Crystal; System; Theory; Remark; Vertical dissociation energy for removing a neutral chlorine atom at fixed geometry [eV]
H-terminated Si(100)-(2×1) (one H per dimer atom) after addition of 3.4 HCl per nm²; recoil ejection of Cl from the surface, Cl recoil perpendicular to and away from the surface, outermost site, 1 Cl–Si surface bond, cell area 1.18 nm², 0 K; r2SCAN meta-GGA; this method missed its lab check on differences between elements' cohesive energies; 4.45